DFT results

[DFT-r2SCAN] Mo3Re2C (P4132), (210) surface: surface energy σ = 2.92 J/m^2
[DFT-r2SCAN] MgZr(BO3)2 (R-3), (10-17)-oriented surface: surface energy σ = 0.94 J/m^2
[r2SCAN+rVV10] NdCu2Sn2 (C2/m), (310) surface: surface energy σ = 1.06 J/m^2
[r2SCAN+rVV10] Hg8Zn3MoTe12 (P1), (1 1 0)-oriented surface: surface energy σ = 0.32 J/m^2
[DFT-r2SCAN] Ca2BN2F (Pnma), (2 1 0)-oriented surface: surface energy σ = 0.67 J/m^2
[r2SCAN+rVV10] Sc4As2O (I4/mmm), (1 1 2)-oriented surface: surface energy σ = 1.11 J/m^2
[DFT-r2SCAN] Ca4Sb2S (I-42d), (1 0 0)-oriented surface: surface energy σ = 0.53 J/m^2
[DFT-r2SCAN] LuBi17In6O36 (P1), (0 1 -1)-oriented surface: surface energy σ = 0.46 J/m^2
[DFT-r2SCAN] Ta6MnAl6 (R-3m), (11-20)-oriented surface: surface energy σ = 2.30 J/m^2
[DFT-r2SCAN] CeCo4B (P6/mmm), (0001)-oriented surface: surface energy σ = 2.01 J/m^2
[DFT-r2SCAN] MgPd2 (Fd-3m), (111) surface: surface energy σ = 1.26 J/m^2
[DFT-r2SCAN] inverse spinel NiFe2O4 (Imma), (0 0 1)-oriented surface (remark: may be polar): surface energy σ = 1.52 J/m^2
[DFT-r2SCAN] NaAcS2 (I41/amd), (0 0 1)-oriented surface: surface energy σ = 0.43 J/m^2
[DFT-r2SCAN] ScMnGe2 (Pbam), (0 0 1)-oriented surface: surface energy σ = 1.13 J/m^2
[r2SCAN+U+rVV10] Nb3MoO8 (Cm), (1 1 0)-oriented surface: surface energy σ = 0.91 J/m^2
[r2SCAN+rVV10] Cs2UF7 (P21/c), (1 0 1)-oriented surface: surface energy σ = 0.23 J/m^2
[r2SCAN+rVV10] LuPt2Cu3 (P6/mmm), (0001)-oriented surface: surface energy σ = 1.99 J/m^2
[r2SCAN+rVV10] La3Pt8Ga3 (Immm), (123) surface: surface energy σ = 1.28 J/m^2
[DFT-r2SCAN] RuIr8As23 (Pm), (1 0 -1)-oriented surface (remark: may be polar): surface energy σ = 1.32 J/m^2
[DFT-r2SCAN] KCdAs (P4/nmm), (0 0 1)-oriented surface: surface energy σ = 0.16 J/m^2
[r2SCAN+rVV10] Sc3Zn3N (Fd-3m), (1 1 1)-oriented surface: surface energy σ = 1.72 J/m^2
[r2SCAN+rVV10] AgZnGaTe3 (Cm), (010) surface: surface energy σ = 0.38 J/m^2
[r2SCAN+rVV10] Bi3ScS6 (R-3), (11-20) surface: surface energy σ = 0.41 J/m^2
[r2SCAN+rVV10] TiRhCu2 (P4mm), (1 0 2)-oriented surface: surface energy σ = 2.23 J/m^2
[DFT-r2SCAN] Sc2Hf2N3 (C2/m), (1 0 1)-oriented surface: surface energy σ = 1.66 J/m^2
[DFT-r2SCAN] Ni9GaB8 (Cmcm), (0 2 1)-oriented surface, no spin: surface energy σ = 2.04 J/m^2
[DFT-r2SCAN] WSi (P213), (2 2 1)-oriented surface: surface energy σ = 2.57 J/m^2
[DFT-r2SCAN] Zr5TaSi4 (P4/m), (310) surface: surface energy σ = 2.26 J/m^2
[DFT-r2SCAN] ordered ZnSe0.9375S0.0625 (Cm), (0 4 3)-oriented surface: surface energy σ = 0.38 J/m^2
[DFT-r2SCAN] Fe3NiSi (P213), (1 1 1)-oriented surface: surface energy σ = 2.23 J/m^2
[DFT-r2SCAN] LaAu4Ge2 (Cmmm), (1 3 0)-oriented surface: surface energy σ = 0.83 J/m^2
[DFT-r2SCAN] Eu3HgO (Pm-3m), (2 2 1)-oriented surface: surface energy σ = 0.73 J/m^2